First-principles data

With hybrid DFT (HSE06), we obtain for Hf2CAs [P63/mmc] a c33 of 349.1 GPa, a c44 of 160.9 GPa, a VRH Poisson's ratio of 0.228, a polycrystalline P-wave velocity of 5.434 km s⁻¹, a S-wave velocity of the polycrystalline material of 3.224 km s⁻¹ and a θD from elastic constants of 423.5 K.